First-principles data

Ba2SnGeTe5 (space group Cmc2_1) | r2SCAN+rVV10 | Ba 5p electron count per atom (filled states) 6.0 | mean energy of the filled barium 5p states measured from the Fermi level -13.33 eV | Sn 5s electron count per atom (filled states) 1.8 | mean energy of the filled tin 5s states measured from the Fermi level -5.99 eV | Sn 5p electron count per atom (filled states) 2.0 | Ge 4s electron count per atom (filled states) 1.5
SrRhPdSn2 (space group P4/nmm) | r2SCAN | Sn 5p electron count per atom (filled states) 2.9 | mean energy of the filled tin 5p states measured from the Fermi level -2.91 eV
SrMn2P2 (space group I4/mmm) | r2SCAN | Mn 3d electron count per atom (filled states) 5.6 | manganese 3d band centre (filled states only, valence band top at zero) -3.09 eV | P 3p electron count per atom (filled states) 4.5 | phosphorus 3p band centre (filled states only, valence band top at zero) -3.26 eV
V2CrPtN (space group P4/mmm) | r2SCAN | N 2p electron count per atom (filled states) 4.2 | mean energy of the filled nitrogen 2p states measured from the Fermi level -6.11 eV
La4MgPt (space group F-43m) | r2SCAN | La 5d electron count per atom (filled states) 2.3 | mean energy of the filled lanthanum 5d states measured from the Fermi level -1.36 eV | La 4f electron count per atom (filled states) 0.1 | mean energy of the filled lanthanum 4f states measured from the Fermi level -1.52 eV | Pt 5d electron count per atom (filled states) 8.8 | mean energy of the filled platinum 5d states measured from the Fermi level -3.76 eV
Ti3Zn2Al2 (space group Cmmm) | r2SCAN | Ti 3d electron count per atom (filled states) 3.1 | mean energy of the filled titanium 3d states measured from the Fermi level -1.51 eV | Zn 3d electron count per atom (filled states) 9.9 | mean energy of the filled zinc 3d states measured from the Fermi level -7.47 eV | Al 3p electron count per atom (filled states) 2.6 | mean energy of the filled aluminum 3p states measured from the Fermi level -3.08 eV
NaTiBr4 (space group P2/m) | r2SCAN+U+rVV10 | Ti 3d electron count per atom (filled states) 2.4 | titanium 3d band centre (filled states only, valence band top at zero) -1.86 eV | Br 4p electron count per atom (filled states) 5.5 | bromine 4p band centre (filled states only, valence band top at zero) -2.24 eV
MgZnMoO4 (space group Imma) | r2SCAN+U | Zn 3d electron count per atom (filled states) 9.9 | zinc 3d band centre (filled states only, valence band top at zero) -5.62 eV | Mo 4d electron count per atom (filled states) 3.8 | molybdenum 4d band centre (filled states only, valence band top at zero) -4.08 eV | O 2p electron count per atom (filled states) 5.2 | oxygen 2p band centre (filled states only, valence band top at zero) -4.05 eV
ZrTiSnC (space group P6_3mc) | r2SCAN | Sn 5p electron count per atom (filled states) 2.8 | mean energy of the filled tin 5p states measured from the Fermi level -3.27 eV | C 2p electron count per atom (filled states) 3.3 | mean energy of the filled carbon 2p states measured from the Fermi level -3.59 eV
Mg3MnO4 (space group I4/mmm) | r2SCAN+U | Mn 3d electron count per atom (filled states) 5.2 | manganese 3d band centre (filled states only, valence band top at zero) -2.60 eV | O 2p electron count per atom (filled states) 5.5 | oxygen 2p band centre (filled states only, valence band top at zero) -4.05 eV
Na2TlCeI6 (space group R3) | r2SCAN+U | I 5p electron count per atom (filled states) 5.4 | iodine 5p band centre (filled states only, valence band top at zero) -1.42 eV
(C4H10N2)(C6H6O2) (space group P-1) | r2SCAN+rVV10 | N 2p electron count per atom (filled states) 3.6 | nitrogen 2p band centre (filled states only, valence band top at zero) -5.10 eV
K2TeClF5 (space group P21/c) | r2SCAN | K 3p electron count per atom (filled states) 6.0 | potassium 3p band centre (filled states only, valence band top at zero) -10.94 eV | Te 5s electron count per atom (filled states) 1.6 | tellurium 5s band centre (filled states only, valence band top at zero) -8.31 eV | Te 5p electron count per atom (filled states) 1.5 | tellurium 5p band centre (filled states only, valence band top at zero) -5.15 eV
Tl2PdCl4 (space group P4/mmm) | r2SCAN+rVV10 | Tl 6s electron count per atom (filled states) 2.0 | thallium 6s band centre (filled states only, valence band top at zero) -3.59 eV | Tl 6p electron count per atom (filled states) 0.7 | Pd 4d electron count per atom (filled states) 8.8 | palladium 4d band centre (filled states only, valence band top at zero) -2.19 eV | Cl 3p electron count per atom (filled states) 5.4
Y4ZrAs5 (space group I4/m) | r2SCAN | Y 4d electron count per atom (filled states) 2.0 | Zr 4d electron count per atom (filled states) 2.8 | mean energy of the filled zirconium 4d states measured from the Fermi level -3.11 eV | As 4s electron count per atom (filled states) 1.5 | mean energy of the filled arsenic 4s states measured from the Fermi level -11.08 eV | As 4p electron count per atom (filled states) 3.9
FeZn4 (space group I4/m) | r2SCAN | Fe 3d electron count per atom (filled states) 7.0 | mean energy of the filled iron 3d states measured from the Fermi level -2.34 eV | Zn 3d electron count per atom (filled states) 10 | mean energy of the filled zinc 3d states measured from the Fermi level -7.73 eV
Ni9InAl2 (space group P4/mmm) | r2SCAN | Ni 3d electron count per atom (filled states) 8.9 | mean energy of the filled nickel 3d states measured from the Fermi level -1.95 eV | In 5s electron count per atom (filled states) 1.3 | mean energy of the filled indium 5s states measured from the Fermi level -6.72 eV | In 5p electron count per atom (filled states) 2.4 | mean energy of the filled indium 5p states measured from the Fermi level -4.14 eV
BiVO4 (space group Pnna) | r2SCAN | Bi 6s electron count per atom (filled states) 1.7 | bismuth 6s band centre (filled states only, valence band top at zero) -7.94 eV | Bi 6p electron count per atom (filled states) 1.3 | bismuth 6p band centre (filled states only, valence band top at zero) -3.60 eV | V 3d electron count per atom (filled states) 2.9 | vanadium 3d band centre (filled states only, valence band top at zero) -3.51 eV
TcBe22 (space group Fd-3m) | r2SCAN | Tc 4d electron count per atom (filled states) 6.2 | mean energy of the filled technetium 4d states measured from the Fermi level -2.82 eV
Sc6Sb3AsSe2 (space group C2/m) | r2SCAN | Sc 3d electron count per atom (filled states) 1.8 | mean energy of the filled scandium 3d states measured from the Fermi level -2.93 eV | Sb 5s electron count per atom (filled states) 1.6 | mean energy of the filled antimony 5s states measured from the Fermi level -9.88 eV | Sb 5p electron count per atom (filled states) 4.0 | mean energy of the filled antimony 5p states measured from the Fermi level -2.95 eV
Hf2Pt3Cu (space group P4mm) | r2SCAN | Hf 5d electron count per atom (filled states) 3.0 | mean energy of the filled hafnium 5d states measured from the Fermi level -3.09 eV | Pt 5d electron count per atom (filled states) 9.0 | mean energy of the filled platinum 5d states measured from the Fermi level -3.42 eV | Cu 3d electron count per atom (filled states) 9.7 | mean energy of the filled copper 3d states measured from the Fermi level -2.85 eV
TlCu7S4 (space group P4/n) | r2SCAN | Tl 6s electron count per atom (filled states) 1.9 | thallium 6s band centre (filled states only, valence band top at zero) -5.30 eV | Tl 6p electron count per atom (filled states) 1.0 | Cu 3d electron count per atom (filled states) 9.8 | copper 3d band centre (filled states only, valence band top at zero) -2.57 eV | S 3p electron count per atom (filled states) 4.9
In5Ga4Sn (space group Cm) | r2SCAN | Ga 4p electron count per atom (filled states) 1.9 | mean energy of the filled gallium 4p states measured from the Fermi level -3.61 eV | Sn 5s electron count per atom (filled states) 1.5 | mean energy of the filled tin 5s states measured from the Fermi level -6.84 eV | Sn 5p electron count per atom (filled states) 2.4 | mean energy of the filled tin 5p states measured from the Fermi level -2.92 eV
Sc2Ru4Al3 (space group P-3m1) | r2SCAN | Sc 3d electron count per atom (filled states) 1.8 | mean energy of the filled scandium 3d states measured from the Fermi level -2.03 eV | Ru 4d electron count per atom (filled states) 7.5 | mean energy of the filled ruthenium 4d states measured from the Fermi level -1.98 eV | Al 3p electron count per atom (filled states) 2.1 | mean energy of the filled aluminum 3p states measured from the Fermi level -3.05 eV